{"formula": "orthorhombic W2MoO9", "sg": "#65", "xc": "PBEsol", "a [Å]": 7.407, "b [Å]": 12.80, "cell parameter along the c axis [Å]": 3.803, "ρ [g cm⁻³]": 5.598, "mean nearest-neighbour (NN) spacing [Å]": 1.901, "shortest W nearest-neighbour distance [Å]": 1.901}
{"formula": "rhombohedral PbMg2I6", "sg": "#160", "case": "uniaxial strain ∥ [0001]: -1.6%", "xc": "PBE+D3(BJ)", "a [Å]": 4.239, "cell parameter along the c axis [Å]": 61.78, "ρ [g cm⁻³]": 5.270, "mean nearest-neighbour (NN) spacing [Å]": 3.025, "shortest I nearest-neighbour distance [Å]": 2.939, "maximum first-shell bond length around iodine [Å]": 3.197}
{"formula": "tetragonal Ba2TiRuO6", "sg": "#123", "xc": "LDA", "remark": "without LO-TO splitting", "maximum zone-center phonon frequency (no LO-TO splitting) [1/cm]": 716}
{"formula": "Co6ZrSiGe5", "sg": "P6mm", "case": "at 5 GPa", "xc": "PBEsol", "a [Å]": 4.925, "cell parameter along the c axis [Å]": 7.646, "ρ [g cm⁻³]": 8.643, "mean nearest-neighbour (NN) spacing [Å]": 2.403, "shortest Co nearest-neighbour distance [Å]": 2.376, "maximum first-shell bond length around cobalt [Å]": 2.572}
{"formula": "hexagonal BN", "sg": "#187", "xc": "PBE", "remark": "doubtful: it includes the strain energy of another functional's geometry", "ΔH_f [eV atom⁻¹]": -1.27, "experiment": "BN (phase not stated): formation enthalpy = -1.318 eV/atom (298 K)"}
{"formula": "orthorhombic ordered Ta0.25Nb0.75P", "sg": "#25", "xc": "PBEsol", "atomic volume [Å^3/atom]": 15.5}
{"formula": "Li3In2Bi2", "sg": "C2/m", "xc": "PBE", "remark": "doubtful: it includes the strain energy of another functional's geometry", "ΔH_f [eV atom⁻¹]": -0.20}
{"formula": "MnZn4", "sg": "Im-3m", "xc": "r2SCAN", "remark": "not the ground state", "magnetic moment [μB per atom]": 0.00}
{"formula": "SnZrTi2O8", "sg": "P-4m2", "xc": "MACE-MPA-0 (machine-learned potential)", "remark": "without LO-TO splitting", "maximum zone-center phonon frequency (no LO-TO splitting) [1/cm]": 681}
{"formula": "cubic Pb2Ge", "sg": "#225", "xc": "LDA", "remark": "without LO-TO splitting", "maximum zone-center phonon frequency (no LO-TO splitting) [1/cm]": 112}
{"formula": "PtS2", "case": "freestanding sheet", "xc": "PBE", "EA [eV]": 4.62}
{"formula": "cubic NiTi2", "sg": "#225", "xc": "PBEsol", "remark": "without LO-TO splitting", "maximum zone-center phonon frequency (no LO-TO splitting) [1/cm]": 259}
{"formula": "tetragonal KNiF3", "sg": "#140", "xc": "PBEsol", "remark": "not the ground state; doubtful", "effective mass of electrons [m0]": 1.42}
{"formula": "hexagonal HfO2", "sg": "#186", "xc": "PBE+D3(BJ)", "ρ [g cm⁻³]": 8.808, "mean nearest-neighbour (NN) spacing [Å]": 2.098, "a [Å]": 3.239, "cell parameter along the c axis [Å]": 8.736, "mean distance between the oxygen site and the 3 closest atoms [Å]": 2.100, "experiment": "HfO2 (tetragonal, P42/nmc): density = 10010 kg/m³"}
{"formula": "GeSi2", "sg": "P-3m1", "case": "-3.6% biaxial strain in the (0001) plane", "xc": "r2SCAN", "energy relative to the unstrained structure [meV atom⁻¹]": 39.39, "mean in-plane stress σ_∥ (positive = tensile) [GPa]": -8.827}
{"formula": "FeB-type HfSi", "sg": "Pnma", "case": "+3% shear strain between [010] and [100]", "xc": "LDA", "average DOS within approximately ±0.2 eV of the Fermi level [states/eV per atom]": 0.223, "energy relative to the unstrained structure [meV atom⁻¹]": 7.587, "shearing stress (τ) [GPa]": 4.950}